{"compound": "H5NI2", "space_group": "Imm2, #44", "method": "PBEsol+D3(BJ)", "bulk elastic modulus [GPa]": 16}
{"compound": "MgCd2Zn3Te6", "space_group": "P3m1, #156", "method": "DFT-r2SCAN", "theoretical lowest direct bandgap [eV]": 1.385}
{"compound": "Ti3TaIr2", "space_group": "Cmmm", "method": "HISS", "DOS within ~0.2 eV of E_F [states/eV per atom]": 0.309}
{"compound": "SrRhGa", "space_group": "P4/nmm, #129", "method": "DFT-r2SCAN", "atomic volume [Å^3/atom]": 24}
{"compound": "IrRhAl4", "space_group": "C2/m", "method": "MACE-MPA-0 (machine-learned potential)", "Voigt–Reuss–Hill shear modulus [GPa]": 82.42, "E_VRH [GPa]": 213.8, "ν_VRH": 0.297, "longitudinal acoustic velocity (polycrystalline average) [km s⁻¹]": 6.029, "polycrystalline transverse sound velocity [km s⁻¹]": 3.240, "Debye temperature from elastic wave velocities [K]": 444.7}
{"compound": "RbAuSe", "space_group": "Cmcm, #63", "method": "vdW-DF-C09", "remark": "doubtful: it relaxed to a cell whose proportions differ from the given one's by over 8%", "directionally averaged hole effective mass (harmonic mean) [mₑ]": 0.789}
{"compound": "HfZr2Ru3", "space_group": "P4/mmm", "system": "-1.5% uniaxial strain along [001]", "method": "r2SCAN+rVV10", "DOS within ~0.2 eV of E_F [states/eV per atom]": 0.242}
{"compound": "MgGaAlSeSTe2", "space_group": "P1", "system": "+0.5% biaxial strain in the (010) plane", "method": "evGW@r2SCAN", "theoretical lowest direct bandgap [eV]": 3.582}